1. ordered Al0.5InGa0.5O3 (space group P-6m2): PET-OMat-S (machine-learned potential) bulk modulus K 174 GPa
2. AlGaBaS4 (space group P4/nbm): PBEsol bulk modulus K 35 GPa
3. InRh2Mg (space group Fm-3m): PBEsol bulk modulus K 157 GPa
4. YCu2ScO4 (space group P-3m1): PBEsol bulk modulus K 136 GPa